| compound | space group | theory | index of refraction | linear birefringence | measured |
|---|---|---|---|---|---|
| TiO2 | I-42d | r2SCAN, of the electrons alone, at long wavelengths | 2.007 | 0.066 | TiO2 (anatase, I41/amd): refractive index 2.5 (visible light, approximate average value); TiO2 (phase not stated): size of the birefringence 0.287 (single crystal) |
| spinel CoCr2O4 | Fd-3m | HSE06, on the structure from r2SCAN+U, of the electrons alone, at long wavelengths | 2.170 | 0.000 | - |
| monoclinic Mg2S5V3 | #12 | HSE06, on the structure from r2SCAN, of the electrons alone, at long wavelengths | 2.522 | 0.038 | - |
| orthorhombic Al5N6 | #44 | r2SCAN, of the electrons alone, at long wavelengths | 2.151 | 0.290 | - |